Calculated properties

At the transition-state theory on optB88-vdW//r2SCAN+rVV10 level, Hf(NO3)4 adsorbed on a full inhibitor layer of butanethiol (bound by BuSH + OH* → C4H9S* + H2O; 3.3 per nm²), less one molecule per cell, on amorphous HfO2 surface with an OH density of 6.7 nm⁻² (1.19 nm² of surface per supercell) (remark: not checked against measurements; one patch of a glass that a learned potential made; with estimated vibrations) shows an Ea(molecular desorption, 250 °C) in the Arrhenius rate law of 1.72 eV, a log10 of the molecular desorption rate constant in s⁻¹ at 150 °C of -1.1, a log10 of the molecular desorption rate constant in s⁻¹ at 250 °C of 2.8 and a log10 of the molecular desorption rate constant in s⁻¹ at 350 °C of 5.5.

According to transition-state theory on r2SCAN+rVV10, MoCl5 adsorbed on a full inhibitor layer of aniline (bound by aniline → C6H6N* + ½ H2; 4.0 per nm²), less one molecule per cell, on Ru(0001), with a quarter layer of O in hcp hollows (2×2) (1.76 nm² cell, gas at 10 Pa) (remark: not checked against measurements; with estimated vibrations) has a log10 of the equilibrium fractional coverage of the molecular (non-dissociated) precursor state at 400 °C, ignoring its reactions of 0.0.